Computed values

crystal & space group & system & theory & largest local spin magnetic moment μ$_{spin}$ [Bohr magnetons] \\
\hline
ZnCoSe$_{2}$ & P$\bar{4}$m2 & - & r²SCAN+rVV10 & 2.267 \\
Cs$_{4}$CrS$_{4}$ & I$\bar{4}$2m & - & MGGAC & 2.040 \\
C12H11Cl3CoN6 & P-1 & at 0.5 GPa & HSE06+D3(BJ) & 2.628 \\
C$_{14}$H$_{16}$Cu$_{2}$N$_{8}$S$_{4}$ & P$\bar{1}$ & - & HSE06+D3(BJ) & 0.591 \\